Computed values

At the WC level, Sr2CAs2ClBr (Cm) (-0.5% strain applied along the [010] axis) shows a V/N of 28.5 A^3/atom.
According to GGA-PBEsol, V3PtN (Pm-3m) has a V/N of 11.8 A^3/atom.